Simulation summary

Compound; Space group; System; Functional; Remark; Result
atomic Al adsorbed on Al-terminated θ-CuAl2(001) precovered with 15.7 Al per nm²; -; in-plane cell area 1.46 nm²; rev-vdW-DF2; the surface itself rearranges; "net Bader charge of the adsorbate -0.03 e; adsorption-induced work function shift Δφ -0.03 eV; highest unscaled harmonic adsorbate frequency ω_max 248 cm^-1"
Y- and F-doped o-HfO2 (Pca2₁), Y on 6.25% of cation sites and F on 3.12% of anion sites; -; zero external stress, one Hf30Y2O62F2 SQS supercell, one domain, index 1 for the long axis and 3 for the polar axis, pointing along P relative to fluorite; r²SCAN; not checked against measurements; "elastic stiffness C44 93 GPa; elastic stiffness C55 87 GPa; elastic stiffness C66 128 GPa"
Cu; Fm-3m; isolated 1.86 nm thick (111) slab, 9 atomic planes, ordered array of 9 O adatoms per nm² on the upper surface; PBEsol on rescaled r2SCAN geometries; not checked against measurements; surface binding energy per adsorbed O atom with respect to ½ O2 (negative if favourable, not ZPE-corrected) -1.13 eV
180° DW on (110) in o-Hf0.5Zr0.5O2 (Pca21); -; with the tetragonal pattern kept and the polar layers in register, cations ordered in planes that alternate along a; GGA-PBEsol; not checked against measurements; "areal energy density of the domain wall 318.2 mJ/m²; barrier for rigid one-step wall motion, O staying in its cation tetrahedron 64.1 mJ/m²; polarization change across the domain wall, O staying in its cation tetrahedron 109.0 μC/cm2"
AlBrI3 adsorbed on the (110) facet of Al3Ta with Al as the terminating layer; -; -; rev-vdW-DF2; "a bond is so stretched that an adsorbate may be little more than its pieces; some starts fell apart, so it may be short-lived"; "net Bader charge of the adsorbate -1.67 e; Δφ on adsorption at 1.4 nm² per adsorbate 0.77 eV; highest unscaled harmonic adsorbate frequency ω_max 292 cm^-1"
zinc-blende SiGe; -; interstitial boron diffusion, an ordered alloy, path: the lowest for long-range travel, charge +1; HSE; "a rival form or path lies close; not checked against measurements"; "lowest eigenvalue of the saddle-point elastic dipole tensor relative to the orientation-averaged ground state (positive for lattice expansion) -9.9 eV; second-largest eigenvalue of the migration dipole tensor P_sad − ⟨P_gs⟩, ground state averaged over its orientations, positive sign for dilation -7.8 eV; largest principal value of the saddle-point elastic dipole tensor relative to the orientationally averaged ground-state dipole tensor (positive for lattice expansion) 9.7 eV"
gas-phase ion-pair formation e⁻ + InCpMe → InMe⁺ + Cp⁻ + e⁻; -; -; PBE0-D3(BJ)//ωB97X-D3(BJ); not checked against measurements; E_th (thermochemical, 0 K) 6.76 eV
gaseous TaF3⁻; -; doublet, anion of: tantalum trifluoride; ωB97X-D3(BJ); -; "minimum center–ligand bond length r(Ta–F) 1.911 Å; longest centre–ligand distance r_max(Ta–F) 1.941 Å; narrowest F–Ta–F angle 104 °; maximum bond angle θ(F-Ta-F) 152 °"
amorphous SiO2 with 4.1×10¹⁴ OH/cm²; -; "reaction O-H* + Ru(chd)(CO)3 → O-Ru(CO)3(chd·H)* (Ru(chd)(CO)3 = tricarbonyl(1,3-cyclohexadiene)ruthenium) at a full inhibitor layer of butylphosphonic acid (bound by BuPO3H2 + OH* → PC4H10O3* + H2O; 3.4 per nm²), A = 1.45 nm² per cell"; r2SCAN+rVV10; "not checked against measurements; from a constrained structure, not a true saddle; one patch of a glass that a learned potential made; the slab has a lower form"; "transition-state energy relative to the separated reactants 4.55 eV; reaction barrier from the adsorbed state 5.32 eV; inhibitor-induced shift in transition-state energy (inhibited minus uninhibited surface, each at its best site) 4.64 eV"
a-Si3N4 surface bearing 4.3 NH2 groups and 4.3 NH groups per nm²; -; "reaction N-H* + Ru(EtCp)2 → N-Ru(EtCp)* + EtCpH (Ru(EtCp)2 = bis(ethylcyclopentadienyl)ruthenium) at a full inhibitor layer of CF3COOH (bound by CF3COOH + NH2* → C2O2F3* + NH3; 3.4 per nm²), less one molecule per cell,, A = 1.16 nm² per cell"; r2SCAN+rVV10; "one patch of a glass that a learned potential made; the slab has a lower form"; "H–C distance between the reacting atoms in the transition state 1.33 Å; Ru–N distance between the reacting atoms in the transition state 2.19 Å; N–H distance between the reacting atoms in the transition state 1.34 Å; reacting Ru-C distance at the transition state, shortest of 5 2.14 Å; TS Ru–C distance (reacting, longest of 5) 2.91 Å"
Rh; Fm-3m; free-standing 0.43 nm diameter [100] nanowire, 4 atoms per repeat, 300 K, current along the wire; RPBE on rescaled r2SCAN geometries; not checked against measurements; "ballistic conductance G_b with E_F shifted by -0.2 eV 3.68 G₀; ballistic conductance G_b with E_F shifted by -0.1 eV 3.23 G₀; ballistic conductance G_b with E_F shifted by +0.1 eV 3.70 G₀; ballistic conductance G_b with E_F shifted by +0.2 eV 2.74 G₀"
a-HfO2 with OH coverage of 6.7 nm⁻²; -; "Cl atom (in ClMoO2; bonded to Mo; accepting an H bond from O) of the adsorbed product of the step O-H* + MoO2Cl2 → O-MoO2Cl* + HCl, surface coverage 0.84 nm⁻²"; r2SCAN on r2SCAN+rVV10 geometries; "one small patch, and a learned potential made the glass; the product may have lower forms"; "Bader effective charge of chlorine in the ground state -0.63 e; net Bader charge of the core-ionized chlorine atom, core-hole charge included 0.06 e; adsorbate Bader electron gain in the core-hole state (overstates charge transfer) 0.22"
the first transition state in the aqueous cleavage of the Si-Si bond of SiH2(SiH3)-SiH3 (a cluster model of silicon) by F⁻; -; "1 further explicit water, etchant at 1 mol/L, associative path; at this point: Si-F forms"; B3LYP-D4/C-PCM; -; "Si–Si(leaving group) distance 2.396 Å; imag. freq. (abs. value) 99 cm^-1; internuclear distance of the nascent Si–F bond 2.202 Å; angle between the incoming and leaving groups at the reaction center 178 °"
intermediate of the gas-phase ligand exchange WOCl4 + Al(N(CH3)2)3 → WO(N(CH3)2)Cl3 + Al(N(CH3)2)2Cl; -; spin multiplicity 1, containing both the breaking and the forming bonds; ωB97X-V; -; "d(Al–Cl) for the bond formed by the reaction 2.24 Å; MBO(Al–Cl) for the bond formed during the reaction 0.76"
amorphous InGaZnO4; -; -; r²SCAN; a learned potential made the glass; "fraction of Zn atoms with coordination number 3 2 %; fraction of Zn atoms with coordination number 4 71 %; fraction of Zn atoms with coordination number 5 25 %; fraction of Zn atoms with coordination number 6 2 %"
isolated neutral Mg–P diatomic system; -; lowest state identified, atoms colliding head-on, vs. initial relative kinetic energy; scalar-relativistic LDA; not checked against measurements; "internuclear separation at closest approach for E = 1000 eV 0.3758 Å; internuclear separation at closest approach for E = 3000 eV 0.2306 Å"
am-Ga2O3; -; "Ga atom (bonded to 5 O; 3.02 Å from the defect) at interstitial H (charge +1; as a hydroxyl; nearest metals Ga at 2.3 Å, Ga at 2.4 Å, Ga at 2.4 Å, Ga at 2.8 Å and Ga at 3.0 Å)"; r²SCAN; "such values missed their lab check; a learned potential made the glass; the sign means little, as η is near 1"; "⁷¹Ga quadrupole coupling constant (C_Q) 15.3 MHz; electric field gradient asymmetry parameter 0.97"
bare W(110); -; "reaction HfCp(NMe2)3 → Hf(C5H5)(NMe2)2* + NMe2* (HfCp(NMe2)3 = (cyclopentadienyl)tris(dimethylamido)hafnium) at a full inhibitor layer of octylphosphonic acid (bound by OctPO3H2 → PC8H18O3* + ½ H2; 5.4 per nm²), 1.48 nm² cell, gas at 10 Pa"; transition-state theory on r2SCAN+rVV10; "not checked against measurements; a structure isn't fully relaxed; a surface atom is drawn up, over an unknown barrier; from a constrained structure, not a true saddle; its electronic state is in doubt; with estimated vibrations"; "log10 of the frequency factor for reaction of the adsorbed molecule in s⁻¹ at 250 °C 8.2; log10 k_fwd (k_fwd in s⁻¹, adsorbed reactant) at 250 °C -124.8"
diamond cubic Si; Fd-3m; Au on Si's site next to N on Si's site, charge +1, spin 1/2, about C1 symmetry, nucleus: Si with 4 Si at 2.35 to 2.39 Å, 5.97 Å from the atom with the most spin; HSE; the isotropic part lacks core polarization; "Si-29 contact hyperfine constant -11.7 MHz; ²⁹Si anisotropic hyperfine parameter b (with A∥ = a + 2b) -3.06 MHz"
Ga1 N1; -; mercury atom occupying a gallium lattice site (Hg_Ga), N↑ − N↓ equivalent to 1 μB at q = 0 and 0 μB at q = -1; r²SCAN; "from an extrapolated curve; such values missed their lab check"; "E(q = 0, R_eq of q = -1) − E(q = 0, R_eq of q = 0) 0.24 eV; Huang–Rhys factor in charge state 0, starting from the geometry of charge state -1 5.4"
Ru_Ni in the outermost plane of δ-Ni2Si(100) (Ni termination); -; axis convention b < a < c; r2SCAN+rVV10 on rescaled rev-vdW-DF2 geometries; the same calculation in rev-vdW-DF2 missed its lab check on pure metals; energy change on moving the impurity to this site from an equivalent site 4.4 Å below the surface 0.46 eV
reaction cyclo[CCHCHCHCH]* → cyclo[CCCHCHCH]* + H* on Al-terminated γ-TiAl(110); -; -; rev-vdW-DF2; -; "stretched C-H bond length in the TS geometry (bond breaking) 1.51 Å; TS imaginary mode frequency with a frozen slab (absolute value) 860 cm^-1; net QTAIM charge on the adsorbate in the transition state -2.79 e; ZPE correction to the forward barrier -0.12 eV"
the reaction SiCl3OH* → SiCl3* + OH* on Si-terminated hexagonal MoSi2(10-11); -; -; optB88-vdW//rev-vdW-DF2; the same calculation in rev-vdW-DF2 missed its lab check; "intrinsic activation energy of the surface step, from the adsorbed reactant 0.70 eV; TS energy vs. gas-phase reactant 0.05 eV"
low-k OSG Si-O scission by F⁻(aq) with NH4⁺(aq) (cluster model Si(CH3)(OH)2-OSiH3); -; with 3 extra water molecules treated explicitly, 1 mol L⁻¹ preassembled etchant, via an associative pathway; ωB97M-V/SMD//B3LYP-D4; this method missed its lab check; "gas-phase electronic contribution to the activation free energy at 25 °C -48.5 kJ/mol; continuum solvation term of the activation Gibbs energy ΔG‡ at 25 °C 37.9 kJ/mol; vibrational zero-point term in the activation Gibbs energy at T = 25 °C 15.8 kJ/mol; thermal correction to ΔH‡ at 25 °C (ZPE not included) -4.3 kJ/mol; entropic component of the activation free energy (−TΔS, 25 °C) 63.6 kJ/mol"
B12 Lu1; Fm-3m; r2SCAN-relaxed structure; HSE06 + Boltzmann transport with a constant mean free path; the same calculation in r2SCAN missed its lab check; initial slope dρ_H/dB of the ordinary Hall resistivity at 295 K (negative if electron-like) -4.66 ×10⁻¹⁰ m³/C
amorphous In-Ga-Zn-O (In:Ga:Zn = 2:1:1); -; "H atom (of a hydroxyl; nearest O at 1.005 and 1.66 Å; its O has Ga at 1.89 Å (which has 4 O), Zn at 2.04 Å (5 O)) at interstitial H (charge +1; as a hydroxyl; nearest metals Zn at 2.3 Å, Ga at 2.4 Å, Zn at 2.9 Å, Zn at 3.0 Å and In at 3.0 Å)"; r²SCAN; "such values missed their lab check, which had only other elements; a learned potential made the glass; the structure isn't a minimum in HSE06"; "²H NMR quadrupolar coupling parameter C_Q 0.185 MHz; electric field gradient asymmetry parameter 0.06"
the aqueous cleavage of the B-N bond of B(OH)2-NHBH2 (a cluster model of boron nitride) by F⁻; -; 3 further explicit waters, etchant at 1 mol/L, associative path; DLPNO-CCSD(T)/CBS//B3LYP-D4 plus ωB97M-V/SMD solvation; this method missed its lab check; "Gibbs free energy of the reactant complex relative to the separated reactants at 25 °C 26.6 kJ/mol; Gibbs free energy of the first transition state (B-F bond formation) relative to the separated reactants at 25 °C 55.7 kJ/mol; Gibbs free energy change for forming the intermediate adduct from the separated reactants at 25 °C 26.4 kJ/mol; free-energy change from the separated reactants to the second transition state (B–N bond scission accompanied by hydrogen transfer) at 25 °C 119.1 kJ/mol; product-complex free energy at 25 °C, referenced to the free reactants -8.0 kJ/mol"
amorphous TiO2 with 4.1×10¹⁴ OH/cm²; -; "MoCl5 adsorbed on a full inhibitor layer of bis(dimethylamino)dimethylsilane (bound by SiMe2(NMe2)2 + H* → SiC4H12N* + C2H7N; 2.0 per nm²), less one molecule per cell,, A = 1.46 nm² per cell"; transition-state theory on HSE06-D3(BJ)//r2SCAN+rVV10; "not checked against measurements; one patch of a glass that a learned potential made; with estimated vibrations"; "Arrhenius activation energy of molecular desorption at 400 °C 1.64 eV; log10[k_des,mol (s⁻¹)] at 250 °C 1.9; log10[k_des,mol (s⁻¹)] at 400 °C 5.5; log10[k_des,mol (s⁻¹)] at 550 °C 7.7"
Ru1 Si1; Pm-3m; fluorine interstitial defect (F_i), P_HF = P_H2 = 1 bar, solid solution only, compounds not considered; r²SCAN; not checked against measurements; "base-10 logarithm of the solid solubility of fluorine at 100 °C in atoms per matrix atom -73.2; base-10 logarithm of the solid solubility of fluorine at 400 °C in atoms per matrix atom -42.5; base-10 logarithm of the solid solubility of fluorine at 800 °C in atoms per matrix atom -28.2"
rock-salt MgO with 2 Be for Mg in 16 formula units; -; one quasi-random cell, stress-free, space group Cm, pseudocubic axes a ≤ b ≤ c, single domain at 0 K and fixed strain; LDA; "the same calculation in r2SCAN+rVV10 missed its lab check; r2SCAN+rVV10 misses the rise in permittivity seen in real (Be,Mg)O films"; "avg. static dielectric constant κ 9.85; total (electronic + ionic) dielectric constant along a 9.60; static dielectric constant along b 9.60; static permittivity ε_c 10.4"
Si2 W1; I4/mmm; solute Al atoms, chemical potentials bounded by the elemental phases or spontaneous vacancy formation, competing compounds not considered; PBEsol on r2SCAN geometries; "not checked against measurements; may not be converged with the cell's size; this route is in doubt"; "activation energy for interstitial diffusion at equilibrium under W-rich conditions, referenced to the most stable site 7.40 eV; activation energy for interstitial diffusion at equilibrium under Si-rich conditions, referenced to the most stable site 6.73 eV"
isolated slab with 6 metal-atom layers built from bulk P42/nmc Hf0.5Zr0.5O2 in the (101) orientation; -; indexed on a 3.6 × 3.6 × 5.2 Å cell, Hf and Zr in alternate planes, bare, doped with 1 Si for Hf per 45 Å² cell, dopants in the second cation layer; LDA on r2SCAN+rVV10 geometries; the same calculation in r2SCAN+rVV10 missed its lab check; segregation energy E_seg with respect to the middle of the film (negative values favor segregation) 0.008 eV per Si